DFT results

Compound; Symmetry; Functional; Result
Mn3ZnC; No. 221; r²SCAN; "interband imaginary permittivity ε″ at 3 eV 10; interband imaginary permittivity ε″ at 5 eV 9.5"
SrCuAgSn2; I-4m2; r²SCAN; "shortest Ag–Sn distance 2.70 angstrom; shortest Cu–Sn distance 2.70 angstrom; shortest Sr–Sn distance 3.57 angstrom"
Hf2Pt2Au; No. 127; r²SCAN; density of states at the Fermi level with spin-orbit coupling 0.50 per eV per atom
silver hexafluorotantalate (AgTaF6); No. 12; r²SCAN; "electron effective mass for density of states calculations 5.4 m_0; conduction-band effective DOS at 300 K 3.2e+20 per cm³; E_CB2 − E_CB1 0.07 eV; effective hole mass 3.8 m_0; hole density-of-states effective mass 7.5 m_0; N_v at 300 K 5.1e+20 per cm³"